Calculated properties

* wurtzite BeO, gallium atom occupying a beryllium lattice site, defects of charge +1 at 1×10²⁰ cm⁻³, no scattering by free electrons or holes, mean over crystal directions: HSE06 (partly with r2SCAN force constants) + T-matrix and Boltzmann transport (remark: the same calculation in r2SCAN missed its lab check on dopants that give free carriers) LTC at 300 K with the defect modelled solely by its mass difference ΔM 199 W/m·K
* clean monoclinic ZrO2(-111) surface, surface Zr atom (bonded to 6 O, and to F of the adsorbate; 1.6 Å below the adsorbate-free surface's top heavy atom; one of 2 alike) beside reacted ClF3 (split into ClF (on O and Zr) and 2 × F (on Zr)), 0.75 nm⁻² coverage: r2SCAN on r2SCAN+rVV10 geometries (remark: other products may be lower) Bader charge on Zr in the ground state 2.67 e, Zr Bader charge (core-hole state, incl. hole charge) 2.74 e, initial-state Zr 3d5/2 CLS range over like atoms (max − min) 0.16 eV
* hafnium zirconium oxide (HfZrO4) in Pc, titanium atom occupying a hafnium lattice site, polar orthorhombic phase, Hf and Zr in alternate (001) planes, charge +1, spin 1/2, about C1 symmetry, nucleus: Ti with 7 O at 1.89 to 2.30 Å, part of the defect, 2.14 Å from the atom with the most spin: r2SCAN on HSE06 geometries (remark: transition-metal guests' couplings missed their lab check; a lower, rearranged state exists; much of the isotropic part may be the PAW potential's error; the orbital term is left out, and may be large; in a test radical the isotropic part was over 25% off the all-electron value) ⁴⁷Ti isotropic hyperfine coupling constant 5.38 MHz
* InCl3 on hydroxyl-covered wurtzite ZnO (10-10) with μ1-OH, bridging OH and H2O densities of 3.0, 3.0 and 3.0 nm⁻², respectively, non-dissociative adsorption, θ = 0.75 nm⁻²: r2SCAN+rVV10 (remark: a bond of the surface opens) distortion energy of the surface on adsorption 2.61 eV, E(adsorbate in adsorbed geometry) − E(relaxed free adsorbate) 1.66 eV, interaction energy (E_int) of the distorted fragments, adsorbate and surface -6.69 eV, nonlocal dispersion contribution to the adsorption energy -0.52 eV, ΔE_ZPE on adsorption 0.03 eV, highest adsorbate harmonic frequency 330 cm^-1
* perovskite BaTiO3 with 2 substitutional Y_Ti and 1 V_O in 8 formula units, lowest-energy config. found, stress = 0, SG P1, pseudocubic a ≤ b ≤ c: LDA (remark: not checked against measurements; includes local shifts around the defects) average polar displacement of Ti along a 0.111 Å, average b-axis polar displacement of titanium atoms 0.111 Å, average polar displacement of Ti along c 0.055 Å, ionic polarization P_ion (nominal charges) 17.3 μC/cm2
* reaction Si(OH)2(CH3)(NHSiH3) + H3PO4 → Si(OH)2(CH3)(OP(O)(OH)2) + SiH3(NH2) in aqueous solution, 1 M undissociated species in pure water, implicit solvent only: ωB97M-V/SMD//B3LYP-D4 (remark: checked against only a few measurements) free-energy change ΔG from reactants to products at 25 °C -37.4 kJ mol⁻¹, reaction energy (electronic, no ZPE or thermal corrections) -43.7 kJ mol⁻¹
* gaseous MoI, name: molybdenum monoiodide: binary-encounter-Bethe (BEB) theory on Hartree-Fock orbitals with an ωB97M-V threshold (remark: not checked against measurements; its ionization threshold is unsure; Hartree-Fock's electronic state may differ from DFT's) Maxwellian electron-impact ionization rate coefficient at T_e = 2 eV 1.2e-15 m³/s, Maxwellian electron-impact ionization rate coefficient at T_e = 3 eV 7.1e-15 m³/s, Maxwellian electron-impact ionization rate coefficient at T_e = 5 eV 3.3e-14 m³/s, Maxwellian electron-impact ionization rate coefficient at T_e = 10 eV 1.2e-13 m³/s
* bcc-Mo(110)/B20-CoSi(001) heterointerface, stack given from the bottom upwards, 8:3 matched surface cells, coherency strain up to 2.2%, azimuthal misorientation 10° between successive crystals' close-packed rows: LDA + Landauer transport (remark: the same calculation in r2SCAN missed its lab check on sharp joins of pure metals; an idealized interface; sensitive to the cell, as the crystal has few channels; its magnetic state is unsure) RA_↑ 39.4 fΩ m², specific resistance for spin-down electrons 39.4 fΩ m²
* amorphous HfF4 model, reaction Hf(NMe2)* + F* + Ga(NMe2)3(g) → Hf(NMe2)2* + GaF(NMe2)2(g) at a top Hf atom (originally bonded to 6 F), surface area of 1.39 nm² per cell: rev-vdW-DF2//r2SCAN+rVV10 (remark: not checked against measurements; one site of one small amorphous model) reaction energy ΔE for taking up the ligand 0.46 eV
* wurtzite GaN doped with 33.3% Sc on the cation sites, zero stress, single Ga32Sc16N48 SQS, homogeneous polarization switching via the nonpolar h-BN-like phase: r2SCAN+rVV10 volume per cation site at the transition state 23.41 Å^3, c/a ratio at the transition state 1.316, computed energy band gap (at the transition state) 2.11 eV
* Si(001)-(2×1) with all other surface sites capped by H, reaction Br* + H* → HBr(g) (recombinative desorption) at neighbouring atoms of two dimers in one row (Si-Br and Si-H), A = 2.36 nm² per surface cell: RPBE//r2SCAN+rVV10 (remark: r2SCAN+rVV10 missed its lab check on barriers) activation energy 2.68 eV, reverse reaction barrier relative to the adsorbed product state -0.03 eV, E_a,overall incl. desorption (largest energy increase from any state to a later one) 2.79 eV
* hydroxylated α-Al2O3(0001), with 15.3 bridging OH per nm², F atom (bonded to W; accepting an H bond from O; one of 5 alike) of intact adsorbed WF6, coverage 0.73 per nm²: r2SCAN+rVV10 (remark: a bond of the surface opens) F–W bond length 1.92 Å, d(H···A) of the H-bond accepted from O 1.78 Å, height above the topmost non-hydrogen atom of the adsorbate-free surface 2.5 Å
* GaN(0001) with 75% of the surface Ga atoms terminated by NH2 and 25% by NH3, after replacement of 1.0 NH2/nm² with F, reaction NH2(surface) + 1/2 F2(g) → F(surface) + 1/2 N2(g) + H2(g), surface area of 1.05 nm² per cell: HSE06//r2SCAN+rVV10 (remark: not checked against measurements; the polar slab has an unscreened field) coverage-averaged reaction energy, 0 → this coverage -3.14 eV
* fluorinated (111)-oriented slab of bixbyite In2O3 with 3.4 × 10¹⁴ fluorine atoms per cm², ligand transfer F* + Sn(acac)2 → acac* + SnF(acac), which hands acac to a top In atom (originally bonded to 3 O and 3 F), surface area of 1.78 nm² per cell: rev-vdW-DF2//r2SCAN+rVV10 (remark: r2SCAN+rVV10 missed its lab check on barriers; a higher saddle may lie on the way; a lower path may exist; the barrier may be largely the molecule's release from another site; the product has a lower form) E_a,overall (largest rise from any state to a later one, incl. desorption) 1.41 eV
* surface reaction BF3_ads → BF2_ads + F_ads on single-crystal Mo(321): RPBE//rev-vdW-DF2 barrier height from the adsorbed reactant to the transition state 0.42 eV, transition-state energy relative to the gas-phase reactant 0.26 eV
* ZnO (P63mc) with Sc on 6.25% of the Zn sites (2.6×10²¹ cm⁻³), periodic array of neutral dopants, at the undoped r2SCAN lattice, no spin-orbit coupling: r2SCAN (remark: not checked against measurements) shift of the valence band maximum on doping, referenced to the host atomic cores -0.016 eV, unfolded weight at the valence band edge E_v 76 %, Sc contribution to the valence band maximum 0.1 %, shift of the conduction band minimum on doping, referenced to the host atomic cores 0.021 eV, band-unfolding weight of the CBM state 97 %, percentage contribution of scandium to the conduction band minimum (CBM) 2.3 %